DFT results

Calculations on a B atom (in B2H6; bonded to 4 H, and to Cu of the surface) of reacted B2H6 (rearranged) on bare Cu2O (111) substrate (coverage 0.81 × 10¹⁴ cm⁻²) with r2SCAN ΔSCF on r2SCAN+rVV10 geometries (remark: its lab check passed, but had no case like this; another termination may be more stable; the surface is metastable, as it has a lower form; includes a rearrangement of the slab; other products may be lower) yield a B 1s BE (vs. E_vac of the adsorbate-free surface, one-point calibration to experiment) of 193.70 eV.

With r2SCAN ΔSCF on r2SCAN+rVV10 geometries, we obtain for a B atom (in B2H6; bonded to 4 H) of reacted B2H6 (rearranged) on hydroxylated wurtzite ZnO(0001), with 5.6 bridging OH per nm² (coverage 0.92 per nm²) (remark: its lab check passed, but had no case like this; the slab has an unscreened polarization field; the slab's own field lowers the top's lines by roughly 0.2 eV against the substrate's; other products may be lower) a B 1s BE (vs. E_vac of the adsorbate-free surface, one-point calibration to experiment) of 191.97 eV.